When hexagonal Co3 Nb1 in P63mc is calculated with rVV10, the Nb spin moment is 0.23 μ_B and the Co spin moment is 1.39 μ_B.

We ran PBE0 on cubic Laves phase NbCr2 and found that its Nb spin moment is 0.00 μ_B and its Cr spin moment is 0.00 μ_B.